WC run on NbPd2Al (P4/mmm, no. 123) finished: calculated band gap = 0.00 eV
hybrid DFT (HSE06) run on Tl2HSeBr (P21/m, no. 11) finished: calculated band gap = 2.27 eV
AM05 run on K3AlP2 (Ibam) finished: calculated band gap = 0.97 eV
hybrid DFT (HSE06) run on ZrRuRhGa (F-43m), +2.25% shear strain between [110] and [001] finished: calculated band gap = 0.00 eV
HISS run on CuC2N2O2 (P-1, no. 2) (remark: not the ground state) finished: calculated band gap = 3.83 eV
evGW0@r2SCAN run on LT-TiPtGe finished: calculated band gap = 1.42 eV
hybrid DFT (HSE06) run on Ba2CuN2 (I4/mmm, no. 139) finished: calculated band gap = 0.00 eV
hybrid DFT (HSE06) run on Ba2SrCu3O6 (C2/m, no. 12), (100) biaxial strain, ε = +2.4% finished: calculated band gap = 0.00 eV